Calculations on O_ads on Ir(111) covered with one monolayer of Pt and then dosed with 10 L of O2 at 450 K with r2SCAN (VASP) yield an adsorption energy E_ads of the final O adatoms of -0.727 eV and a mean adsorption energy of oxygen of -0.66 eV.

With r2SCAN (VASP), we obtain for atomic oxygen on the Pt(111) surface following a 300 L O2 exposure at 250 K an adsorption energy E_ads of the final O adatoms of -1.16 eV and a mean adsorption energy of oxygen of -1.17 eV.